First-principles data

When dicobalt hexacarbonyl tert-butylacetylene adsorbed on bare α-Al2O3(0001) (coverage 0.73 per nm², intact) is calculated with r2SCAN+rVV10 (remark: a bond of the surface opens), the largest Δd(Co-Co) on adsorption is 0.031 Å. We ran r2SCAN-D4//ωB97X-D3(BJ) on gaseous CrO2Me2 (name: dimethyldioxochromium) (remark: not checked against measurements; the double hybrid and the other functionals disagree) and found that its first vertical ionization energy is 10.73 eV, its IE_ad (rearranged cation structure) is 8.48 eV and its anion vertical electron detachment energy (VEDE) is 2.62 eV. We ran DD-RSH-CAM on the Al_Si defect in silicon carbodiimide nitride in Aea2 and found that its Al–N nearest-neighbour bond length for charge +1 is 1.78 Å, its Al dopant offset from the lattice site at q = +1 is 0.08 Å, its Al–N nearest-neighbour bond length for charge 0 is 1.80 Å, its Al dopant offset from the lattice site at q = 0 is 0.06 Å, its Al–N nearest-neighbour bond length for charge -1 is 1.80 Å and its Al dopant offset from the lattice site at q = -1 is 0.05 Å. We ran ωB97M-V//r2SCAN+rVV10 on SiCl2/hydroxylated m-HfO2(-111), OH density 2.3 nm⁻² terminal and 2.3 nm⁻² bridging (coverage 0.76 per nm², intact) (remark: not checked against measurements; at best metastable, as a reacted form is lower in r2SCAN+rVV10) and found that its adsorbate binding energy Eb (more negative = stronger binding) is -1.73 eV. We ran HSE06 on r2SCAN geometries on a Zn atom (bonded to 4 O; 3.64 Å from the defect) at an O vacancy holding one H (charge -1; as H on metal; the missing O was bonded to 1 In and 3 Zn; nearest metals Zn at 2.0 Å, Zn at 2.1 Å, Zn at 2.4 Å, In at 2.5 Å and Zn at 3.1 Å) in amorphous In-Zn mixed oxide with a molar In-to-Zn ratio of 1:3 (remark: such values missed their lab check; a learned potential made the glass; it may ionize in a larger cell; metals trap two of the electrons, and in HSE06 such forms are almost never as stable as charge +1; includes a lasting rearrangement of the glass) and found that its C_Q(⁶⁷Zn) is -21.5 MHz. We ran PBEsol ΔSCF on r2SCAN+rVV10 geometries on a Si atom (in C3H9Si; bonded to 3 C, and to O of the surface) of reacted SiMe3Cl (split into C3H9Si (on O) and Cl (on Ru)) on Ru(0001)-(2×2) with 0.25 ML of O in hcp sites (coverage 0.99 per nm²) (remark: its lab check passed, but had no case like this; other products may be lower) and found that its binding energy Eb of the silicon 2p3/2 level with respect to the Fermi energy after calibration to one experimental line is 100.38 eV. We ran ωB97M-V//ωB97X-D3(BJ) on gaseous Zn(OH)(iPr-amd) (name: (N,N'-diisopropylacetamidinato)(hydroxo)zinc) (remark: not checked against measurements) and found that its first vertical ionization energy is 7.63 eV and its ionization energy (adiabatic) is 7.42 eV. We ran rev-vdW-DF2//r2SCAN+rVV10 on the reaction MoCl5 → MoCl4* + Cl* at a full inhibitor layer of pyridine (bound by pyridine → C5H4N* + ½ H2; 4.7 per nm²) on bare W(110) slab (1.48 nm² cell) (remark: not checked against measurements; the inhibitors move aside, over an unknown barrier) and found that its energy of the adsorbed products relative to the separated reactants is -1.30 eV. We ran DFT-PBEsol on the band of the Hf-O stretch of OH bonded to Hf (mixed with the motion of the slab's own bonds; the highest in wavenumber of 3 such; one mode per cell) at the reacting site before the step Hf-O-H* + HfCl4 → Hf-O-HfCl3* + HCl (earlier: HfCl4 binds at O-H and loses Cl as HCl, then H2O replaces the grafted group's Cl with OH, releasing HCl (three times)) on α-cristobalite SiO2(101) with 4.9 single silanols per nm² (1.6 nm² cell) (remark: not checked against measurements; less sure, as it couples to atoms that were held) and found that its absolute IR intensity A per cell (E-field perpendicular to the surface) is 79 km/mol. We ran RPBE//rev-vdW-DF2 on the reaction C2H6* → 2 CH3* on Rh(211) and found that its apparent activation energy relative to the gas-phase reactant is 1.83 eV. When the reaction Al(N(CH3)2)2(CH3)* → Al(N(CH3)2)(CH3)* + N(CH3)2* on Al-terminated Al3Ti(110) is calculated with RPBE//rev-vdW-DF2, the reaction barrier measured from the adsorbed reactant is 0.79 eV and the apparent activation energy relative to the gas-phase reactant is -0.31 eV. We ran PBE0-D3(BJ)//ωB97X-D3(BJ) on gaseous ICN (name: cyanogen iodide) (remark: not checked against measurements) and found that its EA (vertical) is 0.19 eV, its adiabatic EA is 1.62 eV and its anion vertical electron detachment energy (VEDE) is 3.43 eV. When diffusion of the Si self-interstitial along the coincidence interface of tetragonal MoSi2(110) with two sheets of graphene (matched at 4:13 surface cells, rotated by 13.9°, graphene strained by 2.1% and 1.8%) is calculated with r2SCAN+rVV10 (remark: the same calculation in r2SCAN missed its lab check; an idealized interface), the segregation energy of the defect from the MoSi2 lattice interior (negative = trapped at the boundary) is -4.76 eV. When an Pd(100) substrate with a pseudomorphic Mo coating is calculated with rev-vdW-DF2 (remark: the same calculation in r2SCAN+rVV10 missed its lab check on wetting), the wetting energy per atom for monolayer 1 (relative to unstrained bulk metal, negative if wetting is favorable) is 0.75 eV, the energy change per atom on transferring metal from its unstrained bulk to monolayer 2 is -0.06 eV, the energy change per atom on transferring metal from its unstrained bulk to monolayer 3 is 0.48 eV, the excess surface energy of the monolayer-covered substrate over the bare substrate, bulk-metal reference is 1.58 J/m², the binding energy per atom of the first monolayer relative to free atoms (positive = bound) is 6.01 eV and the burial energy per atom of the first monolayer, below the substrate's top layer is -1.26 eV. When the reaction Ta(N(CH3)2)2* → Ta(N(CH3)2)* + N(CH3)2* on Si-terminated TaSi2(10-12) is calculated with harmonic transition-state theory on optB88-vdW//rev-vdW-DF2 (remark: the same calculation in rev-vdW-DF2 missed its lab check on barriers), the log10 kf(200 °C) in s⁻¹ is 7.2, the log10 kf(300 °C) in s⁻¹ is 8.3, the log10 kf(400 °C) in s⁻¹ is 9.0 and the log10 of the reverse rate coefficient in s⁻¹ per surface site at 300 °C, for unit coverages of the reacting species is 8.3. When the etch step (*N)3SiF + H2O(g) → (*N)2SiF(OH) + *NH (H2O breaking the Si-N back bond) on amorphous Si3N4 with 4.3 NH2 and 4.3 NH per nm² (at a site where one Si atom starts bonded to F at 1.59, N at 1.73, N at 1.76, N at 1.78 Å, 1.16 nm² cell) is calculated with r2SCAN+rVV10 (remark: its edge-sharing tetrahedra may be unusually reactive; one patch of a glass that a learned potential made; one site of one small amorphous model; the surface is metastable, as it has a lower form), the difference in zero-point vibrational energy between the product and the separated reactants is 0.12 eV. When the initial uptake of bis(cyclopentadienyl)cobalt after the inhibitor (dimethylamino)trimethylsilane (100 Pa; a full layer wherever it stays) on clean Cu(111) vs. amorphous SiO2 with 4.1 OH/nm² (precursor at 10 Pa) is calculated with transition-state theory on rev-vdW-DF2//r2SCAN+rVV10 (no better than guessing on published processes) (remark: this method missed its lab check on sticking probabilities; first steps on ideal surfaces, not a film's selectivity; one patch of a glass that a learned potential made; the slab has a lower form; this approach missed its lab check on selectivity; uptake on Cu(111) may be too high; uptake on SiO2 is rough), the log10 of the Cu(111)/SiO2 uptake rate ratio at 150 °C is 32.2 and the log10 of the Cu(111)/SiO2 uptake rate ratio at 250 °C is 25.8. We ran r2SCAN + Kubo-Greenwood on PBEsol geometries on Si lattice sites left vacant at random in zirconium disilicide in Cmcm (11.8 per 100 lattice sites, or 18% of the Si sites, atoms at rest, averaged over directions) (remark: not checked against measurements) and found that its ρ_res is 217 μΩ cm and its ρ_res/c (c = defect concentration) is 18 μΩ cm per % of sites. We ran r2SCAN+rVV10 on a freestanding (111)-oriented monoclinic ZrO2 (P21/c) thin film with a thickness of 5 cation layers (with 1 HF taken up on each face per 49 Å² cell) (remark: not checked against measurements) and found that its average Bader charge on the cations of cation plane 1, counting inwards from the surface (mean of the two sides) is 2.66 e, its average Bader charge on the cations of cation plane 2, counting inwards from the surface (mean of the two sides) is 2.67 e and its average Bader charge on the cations of cation plane 3, counting inwards from the surface (mean of the two sides) is 2.67 e. When H2(ads) on C-precovered Ir(111) with an C areal density of 3.9 × 10^14 cm⁻² (1.03 nm² cell) is calculated with r2SCAN+rVV10//rev-vdW-DF2 (remark: the same calculation in rev-vdW-DF2 missed its lab check on clean surfaces; an adsorbed state may be short-lived; only a state on top of the layer, and a chemisorbed one may have been missed), the adsorption energy ΔE_ads (exothermic negative) is -0.04 eV. We ran DFT-r2SCAN on an O atom (of a hydroxyl; neighbours Ga at 1.94 Å (which has 4 O), Zn at 2.19 Å (4 O), Zn at 2.21 Å (4 O); H at 0.989 Å; 0.99 Å from the defect) at interstitial H (charge +1; as a hydroxyl; nearest metals Ga at 2.4 Å, Ga at 2.6 Å, Zn at 2.7 Å, Zn at 2.9 Å and In at 3.2 Å) in a-InGaZnO4 (low density, 4.75 g/cc) (remark: such values missed their lab check; a learned potential made the glass) and found that its ¹⁷O quadrupole coupling C_Q (eQV_zz/h) is -4.47 MHz and its asymmetry ηQ of the quadrupole coupling tensor is 0.81. When a Zn atom (neighbours O at 1.99, 2.00, 2.06, 2.19 and 2.22 Å; nearest metal Zn at 2.76 Å) in amorphous In-Ga-Zn oxide (In:Ga:Zn = 2:3:1) (defect-free, quenched sample 2) is calculated with LAK ΔSCF on r2SCAN geometries (remark: not checked against measurements; a learned potential made the glass), the EB(Zn 2p) − ⟨EB(Zn 2p, defect-free film)⟩ is -0.02 eV. We ran B2GP-PLYP-D3(BJ)//ωB97X-D3(BJ) on electron-impact ion-pair formation from gas-phase HNCO giving HNC⁺ and O⁻ (parent molecule: isocyanic acid) (remark: not checked against measurements) and found that its thermochemical reaction threshold ΔE(0 K) is 16.44 eV. We ran scalar-relativistic r2SCAN on an isolated I⁰–Bi⁰ atom pair (lowest electronic state found) and found that its energy spacing of the two most stable electronic configurations identified at an interatomic distance of 0.7 Å is 0.01 eV, its energy spacing of the two most stable electronic configurations identified at an interatomic distance of 0.8 Å is 0.26 eV, its energy spacing of the two most stable electronic configurations identified at an interatomic distance of 0.9 Å is 0.05 eV, its energy spacing of the two most stable electronic configurations identified at an interatomic distance of 1 Å is 0.88 eV, its energy spacing of the two most stable electronic configurations identified at an interatomic distance of 1.1 Å is 0.96 eV and its energy spacing of the two most stable electronic configurations identified at an interatomic distance of 1.2 Å is 0.98 eV. When the gas-phase dissociation AlMe⁺ → Al⁺ + CH3 is calculated with ωB97M-V//ωB97X-D3(BJ) (remark: not checked against measurements), the dissociation energy at 0 K is 1.04 eV. When the gas-phase reaction FeCp2 + HF → FeCpF + CpH is calculated with CCSD(T)//PBE0-D3(BJ) (remark: not checked against measurements; a large T1 diagnostic), the heat of reaction at 298 K (ΔH, negative if exothermic) is 143.6 kJ/mol. When polar orthorhombic (Pca21) HfO2 with Sr on 3.12% of the cation sites and compensating vacancies on 1.56% of the O sites (clamped to the polar phase's (111) plane at -3% biaxial strain, in its own lowest orientation, one quasi-random Hf31SrO63 cell) is calculated with DFT-r2SCAN (remark: not checked against measurements), the min(apc, bpc, cpc) is 4.997 Å, the intermediate-length cell edge in the pseudocubic setting is 5.023 Å and the maximum pseudocubic lattice parameter is 5.192 Å. When the gas-phase reaction CH3NH2 → CH3 + NH2 is calculated with r2SCAN+rVV10//PBE0-D3(BJ), the ΔH_rxn at 298 K is 323.4 kJ/mol. When Cu in place of one Ni atom 0.3 Å below the Ni/Si-terminated NiSi(111) surface (axes b < a < c) is calculated with r2SCAN+rVV10 on rescaled rev-vdW-DF2 geometries (remark: the same calculation in rev-vdW-DF2 missed its lab check on pure metals), the Cu-for-Ni substitutional energy E_subst (reference states: pure solid Cu, pure ferromagnetic solid Ni) is 0.89 eV and the solute segregation energy (zero at the corresponding site 4.0 Å deep, negative where this site is more stable) is -0.40 eV. When an O atom (bonded to 1 In and 2 Zn at 1.94 to 2.04 Å) in amorphous In-Ga-Zn oxide (In:Ga:Zn = 1:1:2) (defect-free, quenched sample 1) is calculated with r2SCAN with semicore states (remark: such values missed their lab check; a learned potential made the glass; the sign means little, as η is near 1), the ¹⁷O quadrupole coupling C_Q (eQV_zz/h) is -4.90 MHz. When gaseous PhCOOH (name: benzoic acid) is calculated with ωB97M-V without VV10//ωB97X-D3(BJ), the molecular dipole moment is 2.05 D and the mean static electronic polarisability is 13.3 Å3. When MoO(NH2)Cl2* dissociation to MoO(NH2)Cl* and Cl* on the Mo/N termination of β-Mo2N(001) is calculated with r2SCAN+rVV10//rev-vdW-DF2 (remark: this method puts whole depositions too far uphill), the reaction energy with each species adsorbed separately is 0.22 eV.